[DFT-r2SCAN] Ba2O8OsPa [P-1, triclinic]: highest spin moment in any atom-centred sphere = 0.33 Bohr magnetons
[r2SCAN shifted to the HSE06 gap] CsF5K2Pd [P4/mbm, tetragonal]: direct absorption onset at α = 1 μm⁻¹ = 5.24 eV, calculated absorption onset relative to the band gap = 0.57 eV, direct absorption onset at α = 10 μm⁻¹ = 7.34 eV, α_direct at λ = 589 nm = 0.00 per μm, ideal solar cell efficiency for a 0.5 μm thick absorber with direct absorption only = 0.0 %
[DFT-r2SCAN] K2O12W3Zr [R-3m, rhombohedral]: electron effective mass mn* (density of states) = 6.4 m_e, Nc at 300 K = 4e+20 per cm³, energy separation between the two lowest conduction bands = 0.00 eV, effective mass (holes) = 2.8 m_e, mh* (DOS) = 10 m_e, valence-band effective DOS at 300 K = 8.5e+20 per cm³
[r2SCAN+rVV10] C4H4O2N2 [P21/c]: heat of formation = -0.04 eV per atom
[DFT-r2SCAN] AuCa6N3 [P2_1/m, monoclinic]: ħω_p = 1.67 eV, r.m.s. Fermi speed = 2.62 ×10⁵ m/s, product of electrical resistivity ρ and carrier mean free path λ = 50.9 ×10⁻¹⁶ Ω m², lowest plasma frequency ωp = 0.32 eV, maximum Drude plasma frequency = 2.75 eV, figure of merit ρλ along the optimal transport axis = 19.4 ×10⁻¹⁶ Ω m²
[DFT-r2SCAN] B2Cr2Ti [I4/mmm, tetragonal]: product of resistivity and electron mean free path along the least favourable axis = 13.0 ×10⁻¹⁶ Ω m²
[DFT-r2SCAN] La2Rh4Ga3Al [P-4m2]: Ga 4s electron count per atom (filled states) = 1.1, occupied Ga 4s band centre relative to EF = -6.89 eV, Ga 4p electron count per atom (filled states) = 2.0, occupied Ga 4p band centre relative to EF = -2.88 eV, Al 3p electron count per atom (filled states) = 1.8, occupied Al 3p band centre relative to EF = -3.23 eV
[DFT-r2SCAN] N3Ta2V4Zn3 [C2/c, monoclinic]: Ta 5d electron count per atom (filled states) = 3.9, occupied Ta 5d band centre relative to EF = -3.00 eV, V 3d electron count per atom (filled states) = 3.9, occupied V 3d band centre relative to EF = -2.67 eV, Zn 3d electron count per atom (filled states) = 9.9, occupied Zn 3d band centre relative to EF = -7.57 eV
[DFT-r2SCAN] Ni5Pt6In [P2/m]: magnetisation μ0M = 0.44 T, spin polarization at the Fermi level = -64 %
[DFT-r2SCAN] Au4CaSi2 [Cmmm, orthorhombic]: mean Bader basin volume V_Bader of Ca = 13.3 Å³, mean Bader basin volume V_Bader of Au = 21.9 Å³, mean Bader basin volume V_Bader of Si = 14.5 Å³
[DFT-r2SCAN] Rb2SnH4 [P21/m]: Rb 4p electron count per atom (filled states) = 6.0, rubidium 4p band centre (filled states only, valence band top at zero) = -10.90 eV, Sn 5s electron count per atom (filled states) = 1.5, tin 5s band centre (filled states only, valence band top at zero) = -6.26 eV, Sn 5p electron count per atom (filled states) = 2.7, tin 5p band centre (filled states only, valence band top at zero) = -2.38 eV
[DFT-r2SCAN] NiPdZn4 [C2/m, monoclinic]: shear modulus of elasticity = 44.0 GPa, Young's modulus E = 119 GPa, Poisson's ratio = 0.36, ρ = 9.00 g/cm³, bulk modulus (K) = 140 GPa, universal anisotropy index (5G_V/GR + KV/KR − 6) = 2.8
[DFT-r2SCAN] Rh3PuO6 [Cmmm]: calculated energy gap including spin-orbit interaction = 0.00 eV
[DFT-r2SCAN] BV [Pnma, orthorhombic]: PDOS(EF) of vanadium 3d orbitals per eV per atom of V = 0.43, PDOS(EF) of boron 2p orbitals per eV per atom of B = 0.035
[DFT-r2SCAN] ErGa4V2 [I4/mmm, tetragonal]: Ga 4p electron count per atom (filled states) = 2.3, occupied Ga 4p band centre relative to EF = -3.47 eV
[DFT-r2SCAN] Si4Ta3Zr2 [P2_1/c, monoclinic]: average imaginary part of the interband relative permittivity (800–2500 nm) = 41